transition-state theory on HSE06-D3(BJ)//r2SCAN+rVV10 predicts that the reaction N-H* + B(OEt)3 → N-B(OEt)2* + EtOH (first ligand exchange) on (0001) surface of β-Si₃N₄ covered with NH₂ (6.0 nm⁻²) and NH (6.0 nm⁻²) (1.50 nm² cell) (remark: r2SCAN+rVV10 missed its lab check on barriers) has a decadic logarithm of the unimolecular rate constant (s⁻¹) for reaction of the adsorbed complex at 100 °C of -3.8, a decadic logarithm of the unimolecular rate constant (s⁻¹) for reaction of the adsorbed complex at 200 °C of -0.4, a decadic logarithm of the unimolecular rate constant (s⁻¹) for reaction of the adsorbed complex at 300 °C of 1.8 and a decadic logarithm of the unimolecular rate constant (s⁻¹) for reaction of the adsorbed complex at 400 °C of 3.4.

transition-state theory on HSE06-D3(BJ)//r2SCAN+rVV10 with a ωB97M-V cluster correction predicts that the etch step (*Ge)3Ge(OH) + H2O(g) + H2O(g) → (*Ge)2Ge(OH)2 + *GeH + H2O(g) (H2O breaking the Ge-Ge back bond, with a second H2O as the proton's relay) on (111) surface of germanium with every outermost atom terminated by a single hydrogen atom (1.25 nm² cell) (remark: r2SCAN+rVV10 missed its lab check on barriers) has a decadic logarithm of the barrier-crossing rate constant in s⁻¹ from the adsorbed state at 25 °C of -35.8, a decadic logarithm of the barrier-crossing rate constant in s⁻¹ from the adsorbed state at 250 °C of -15.7 and a decadic logarithm of the barrier-crossing rate constant in s⁻¹ from the adsorbed state at 600 °C of -5.0.

transition-state theory on HSE06-D3(BJ)//r2SCAN+rVV10 with a ωB97M-V cluster correction predicts that the reaction Si3H8(g) → Si3H7* + H* (dissociative adsorption) at the two atoms of one dimer (bare Si and bare Si) on otherwise Cl-terminated Si(001)-(2×1) (2.36 nm² cell) (remark: r2SCAN+rVV10 missed its lab check on barriers) has a decadic logarithm of the unimolecular rate constant (s⁻¹) for reaction of the adsorbed complex at 800 °C of 10.6 and a decadic logarithm of the unimolecular rate constant (s⁻¹) for reaction of the adsorbed complex at 1000 °C of 10.9.

transition-state theory on RPBE//r2SCAN+rVV10 gives the reaction O-H* + O-PCl2* → (O)2PCl* + HCl (later ligand exchange; following O-H* + PCl3 → O-PCl2* + HCl; the grafted P is bonded to one O of the surface) on amorphous SiO2 with 4.1 OH per nm² (1.45 nm² cell) (remark: r2SCAN+rVV10 missed its lab check on barriers; one patch of a glass that a learned potential made) a log₁₀ of the first-order rate constant for barrier crossing at 100 °C, in s⁻¹ of -0.3, a log₁₀ of the first-order rate constant for barrier crossing at 200 °C, in s⁻¹ of 2.3, a log₁₀ of the first-order rate constant for barrier crossing at 300 °C, in s⁻¹ of 4.0 and a log₁₀ of the first-order rate constant for barrier crossing at 400 °C, in s⁻¹ of 5.2.

transition-state theory on rev-vdW-DF2//r2SCAN+rVV10 gives the reaction O-AlMe2* + N2O → O-AlMe(OMe)* + N2 (oxidant's insertion; following O-H* + AlMe3 → O-AlMe2* + CH4; the grafted Al is bonded to one O and one OH of the surface) on hydroxylated α-Al₂O₃(0001) surface (15.3 bridging OH nm⁻²) (1.37 nm² cell) (remark: not checked against measurements) a log k (base 10, s⁻¹) referenced to the adsorbed state, T = 300 °C of 0.2 and a log k (base 10, s⁻¹) referenced to the adsorbed state, T = 400 °C of 2.0.